Ag3Cd (space group P6_3/mmc), (0001) facet, 7.1 Å slab by MACE-MPA-0 (machine-learned potential) -> specific surface energy 0.65 J/m^2